Within r2SCAN-D4/SMD//B3LYP-D4, the aqueous cleavage of the Si-N bond of Si(NH2)3-NH2 (a cluster model of silicon nitride) by acid hydrolysis with H3O⁺ (no further explicit waters, etchant at 1 mol/L, associative path) (remark: this method missed its lab check; with so few waters the separated reactants lie too high, so the etchant seems too reactive) is found to have a Gibbs energy of the reactant complex relative to the separated reactants (25 °C) of -101.2 kJ/mol, a Gibbs energy of the first transition state relative to the separated reactants (Si-O forms and H transfer, 25 °C) of -47.3 kJ/mol, a Gibbs energy of the intermediate relative to the separated reactants (adduct, 25 °C) of -166.9 kJ/mol, a Gibbs energy of the second transition state relative to the separated reactants (Si-N breaks, 25 °C) of -128.9 kJ/mol and a Gibbs energy of the product complex relative to the separated reactants (25 °C) of -157.8 kJ/mol. a Mo vacancy near the amorphous HfO2/monolayer MoS2 interface (z = 3.0 Å into the ML MoS2 from interface 1, site with 6 S nearest neighbours) was studied in HSE06+D3(BJ) (remark: one site in one model; the carrier is trapped on other atoms nearby), where its net spin moment (charge state -2) equals 0.00 μB and its shortest distance across the vacancy, S-S (charge state -2) equals 2.03 Å. Within a mean-field microkinetic model on optB88-vdW//rev-vdW-DF2 (worse than guessing on published processes), thermal ALD of Ir on Ir(111) using Ir(CH2CHCH2)(CO)3 and N2O (doses: 10 Pa for 2 s then 100 Pa for 10 s, with 5 s purges) (remark: this model missed its lab check; the model has no sink for the precursor's carbon, so any that stays limits growth; no sign that the precursor is stable; near this end, growth that counts as self-limited may still rise with the dose) is found to have a highest temperature of the ALD window (scanned from 50 to 400 °C) of 275 °C. Within ωB97X-D3(BJ), the pre-reaction complex of the gas-phase protolysis IrF6 + H2O2 → Ir(OOH)F5 + HF (S = 3/2) is found to have a Ir-F distance (bond that the reaction breaks) of 1.99 Å, a Ir-F Mayer bond order (bond that the reaction breaks) of 0.52, a H-O distance (bond that the reaction breaks) of 1.10 Å, a H-O Mayer bond order (bond that the reaction breaks) of 0.70, a Ir-O distance (bond that the reaction forms) of 3.77 Å and a Ir-O Mayer bond order (bond that the reaction forms) of 0.00. the aqueous equilibrium [Hg(C2O4)(H2O)3] ⇌ [Hg(C2O4)(OH)(H2O)]⁻ + H2O + H⁺ (ligand, in any protonation state: oxalate) was studied in r2SCAN-D4/SMD//B3LYP-D4 with no outer waters and a literature proton hydration energy (remark: the same calculation in ωB97M-V/SMD missed its lab check; the method's mean absolute error on like measurements is 4.0 log units), where its pKa at 25 °C equals 0.2. Rh interstitial in a-La2Si2O7 (for q = +2, averaged over cells with only the lowest-energy site of each counted) was studied in r²SCAN (remark: a learned potential made the glass), where its Bader charge of Rh equals 0.95 e and its net spin moment equals 1 μB. Co replacing Zn in zinc-blende ZnTe (most favourable atomic arrangement for each defect charge) was studied in DD-r2SCAN (remark: not checked against measurements), where its relaxation volume (charge -1, Fermi level at the valence band top) equals -6.4 Å³, its relaxation volume (charge -1, Fermi level at the conduction band bottom) equals -23.3 Å³, its slope of the formation energy with tensile biaxial strain in the (001) plane (charge -1, Fermi level at the valence band top) equals 18 meV/%, its slope of the formation energy with tensile strain under uniaxial stress along [110] (charge -1, Fermi level at the valence band top, minimum over orientations) equals 4 meV/% and its slope of the formation energy with tensile strain under uniaxial stress along [110] (charge -1, Fermi level at the valence band top, maximum over orientations) equals 14 meV/%. Within HSE06//r2SCAN+rVV10, the reaction HCl(g) → HCl(surface, split or whole) on initially bare tetragonal SrTiO3(001), TiO2-ended, after adsorbing 2.5 HCl per nm² (1.21 nm² cell) (remark: not checked against measurements) is found to have a mean reaction energy (from zero up to this coverage) of -1.59 eV and a mean reaction energy (from 0.8 per nm² up to this coverage) of -1.52 eV. Within ωB97M-V/SMD//B3LYP-D4, the second transition state in the aqueous oxidation of the Si-Sb bond of SiH2(OH)-SbH2 (a cluster model of antimony-doped silicon) by H2O2 with NH3 (3 further explicit waters, etchant at 1 mol/L, its parts already together, multistep oxidation; at this point: Si-Sb breaks) is found to have a Si-Sb Wiberg bond order (bond to the leaving group) of 0.13, an intrinsic atomic orbital charge on the central Si of 1.31 e and an intrinsic atomic orbital charge on the leaving Sb of -0.54 e. A Ga monovacancy next to Sn replacing Ga in wurtzite GaN (P6_3mc) (charge +1, spin 3/2, about Cs symmetry, nucleus: Ga with 4 N at 1.93 to 1.95 Å, 3.91 Å from the atom with the most spin) was studied in PBEsol on HSE06 geometries (remark: the ground state is unsure; the isotropic part lacks core polarization), where its isotropic ⁶⁹Ga hyperfine coupling a equals -27.2 MHz and its axial ⁶⁹Ga hyperfine coupling b (A∥ = a + 2b) equals 1.07 MHz. The ligand transfer F* + GaCl3 → Cl* + GaFCl2, which hands Cl to a top Zr atom (originally bonded to 6 F) on β-ZrF4(-111) slab (cell area 1.80 nm²) was studied in transition-state theory on r2SCAN+rVV10 (remark: this method missed its lab check on barriers; a higher saddle may lie on the way; a lower path may exist; the barrier may be largely the molecule's release from another site; the products lie above the transition state), where its log10 of the rate of crossing the barrier in s⁻¹ (from the gas at 1 Torr, per free site, 250 °C) equals 4.4, its log10 of the rate of crossing the barrier in s⁻¹ (from the gas at 1 Torr, per free site, 350 °C) equals 3.7, its log10 of the rate constant of crossing the barrier in s⁻¹ (from the adsorbed state, 150 °C) equals 4.7, its log10 of the rate constant of crossing the barrier in s⁻¹ (from the adsorbed state, 250 °C) equals 6.1 and its log10 of the rate constant of crossing the barrier in s⁻¹ (from the adsorbed state, 350 °C) equals 7.1. A Ga atom (bonded to 4 O; 2.65 Å from the defect) at interstitial H (charge -1; as H on metal; nearest metals Zn at 1.6 Å, Ga at 1.9 Å, Ga at 2.7 Å, Zn at 2.7 Å and Zn at 3.6 Å) in amorphous In-Ga-Zn oxide (In:Ga:Zn = 1:3:2) was studied in HSE06 on r2SCAN geometries (remark: such values missed their lab check; a learned potential made the glass; usually not the lowest form at this charge), where its quadrupole coupling C_Q of ⁷¹Ga equals 16.6 MHz. Within r²SCAN, a Ga atom (bonded to 4 O; 2.31 Å from the defect) at interstitial H (charge -1; as a hydroxyl; nearest metals Ga at 2.3 Å, Zn at 2.4 Å, In at 2.9 Å, Zn at 3.1 Å and In at 3.3 Å) in amorphous mixed oxide of indium, gallium and zinc in the atomic proportions 2:1:2 (remark: not checked against measurements; a learned potential made the glass; the structure isn't a minimum in HSE06; metals trap two of the electrons, and in HSE06 such forms are almost never as stable as charge +1; includes a lasting rearrangement of the glass; without the cell's charged background, about 0.2 eV higher per unit of positive charge; with the core hole its sign may differ) is found to have an initial-state Ga 1s binding-energy shift (relative to its element's mean in the defect-free film) of -0.33 eV and an initial-state Ga 1s binding-energy shift (relative to the same atom without the defect) of 0.21 eV. A Hf monovacancy next to the O interstitial in HfSi (Pnma) was studied in PBEsol + defect scattering theory (remark: not checked against measurements; only the initial slope, as a whole at.% may add far less; spin-orbit coupling would change it), where its residual resistivity in the dilute limit (averaged over directions) equals 110 μΩ cm per at.%. A Ga atom (bonded to 5 O; 2.93 Å from the defect) at interstitial H (charge +1; as a hydroxyl; nearest metals In at 2.4 Å, In at 2.4 Å, In at 2.7 Å, Ga at 2.7 Å and Ga at 2.9 Å) in non-crystalline In-Ga oxide of metal composition In:Ga = 2:1 was studied in r²SCAN (remark: not checked against measurements; a learned potential made the glass; without the cell's charged background, about 0.2 eV higher per unit of positive charge; with the core hole its sign may differ), where its initial-state Ga 1s binding-energy shift (relative to its element's mean in the defect-free film) equals 0.04 eV and its initial-state Ga 1s binding-energy shift (relative to the same atom without the defect) equals 0.11 eV. Within optB88-vdW//rev-vdW-DF2, the reaction CO* → C* + O* on Al-terminated γ-TiAl(110) precovered with 17.5 Al per nm² (1.37 nm² cell) (remark: not checked against measurements) is found to have a reaction energy (each species adsorbed separately) of -1.86 eV. Within HSE, Ge on Al's site next to Si on Al's site in α-Al2O3 (R-3c) (charge +1, spin 1/2, about C1 symmetry, nucleus: O with 3 Al at 1.85 to 2.00 Å and 1 Ge at 1.87 Å, 1.87 Å from the atom with the most spin) (remark: this charge is never the stable one) is found to have an isotropic ¹⁷O hyperfine coupling a of -98.0 MHz, an axial ¹⁷O hyperfine coupling b (A∥ = a + 2b) of -14.7 MHz, a net spin on the atom (in its Voronoi cell) of 0.084 electrons, a net s spin on the atom (in its PAW sphere) of 0.011 electrons and a net p spin on the atom (in its PAW sphere) of 0.067 electrons. A Zn atom (bonded to 3 O and 1 H; to 4 O without the defect; 1.72 Å from the defect) at an O vacancy with one H 2.0 Å away (charge -1; as H on metal; the missing O was bonded to 1 In and 2 Ga; the metals nearest to the vacant site are In at 1.5 Å, Ga at 2.0 Å, Ga at 2.6 Å, Zn at 3.3 Å and Ga at 3.4 Å) in amorphous In-Ga-Zn oxide (In:Ga:Zn = 2:3:1) was studied in r²SCAN (remark: such values missed their lab check; a learned potential made the glass; it may ionize in a larger cell; metals trap two of the electrons, and in HSE06 such forms are almost never as stable as charge +1), where its quadrupole coupling C_Q of ⁶⁷Zn equals 19.2 MHz and its field-gradient asymmetry η equals 0.72. Within PBEsol on r2SCAN geometries, Be on W's site in amorphous W39Si23N38 (mean over sites) (remark: not checked against measurements; a learned potential made the glass; the glass settled further at some sites) is found to have a substitution energy (against bulk Be and bulk W) of 0.24 eV. Within RPBE//rev-vdW-DF2, CH2C(O)CHCO* → CH2C(CH)O* + CO* on Pt(111) is found to have an activation barrier from the adsorbed reactant of 0.64 eV. Within r2SCAN ΔSCF on r2SCAN+rVV10 geometries, a Hf atom (in Cl2HHfO; bonded to O and 2 Cl, and to 3 O of the surface) of the adsorbed product of the step O-HfCl3* + H2O → O-HfCl2(OH)* + HCl (earlier: HfCl4 binds at O-H and loses Cl as HCl) on a-InGaZnO4 with OH coverage of 6.9 nm⁻² (coverage = 0.86/nm2) (remark: its lab check passed, but had no case like this; one small patch, and a learned potential made the glass; the surface is metastable, as it has a lower form; its calibration, in a metal, may not carry over; the product may have lower forms; less sure for a transition metal in a compound) is found to have a core-level Hf 4f7/2 binding energy (from the vacuum level of the adsorbate-free surface, calibrated to one measured line) of 21.12 eV. Within LDA on r2SCAN+rVV10 geometries, a free-standing (110) film of 6 cation layers cut from rutile (P42/mnm) TiO2 (2×1 cell, bare, doped with 1 Ta for Ti and 1 N for O per 38 Å² cell, dopants in the middle layers) (remark: not checked against measurements) is found to have a solution energy (taking up monoclinic TaON and giving off rutile TiO2) of 0.673 eV per Ta and a magnitude of the change on doping in the vacuum-level step of 0.13 eV. Within HSE, interstitial H near the HfO2/Si(001) interface (0.7 Å into the amorphous HfO2 from interface 1, the upper (001) face of Si against HfO2, bonded to 1 O at charge +1, bonded to 1 Hf + 1 Si at charge -1) (remark: one site in one model; its rebonding leaves an atom further out short of a bond; this method missed its lab check) is found to have an isotropic Si-29 hyperfine coupling of the atom with the most spin (charge state 0) of -258.1 MHz. Within harmonic transition-state theory on rev-vdW-DF2, the reaction Pt(CH3)3(Cp)* → Pt(CH3)3* + (Cp)* on Si-terminated PtSi(011) (axes b < a < c) precovered with 17.7 Pt per nm² (A = 1.58 nm²) (remark: this method missed its lab check on clean surfaces' barriers; the barrier may be far too high, as the path may not begin at the reactant's lowest pose; the surface itself rearranges; may be too fast, as any rise to the separated fragments isn't counted) is found to have a log10 of the reaction probability per collision from the gas (300 °C) of 0.0.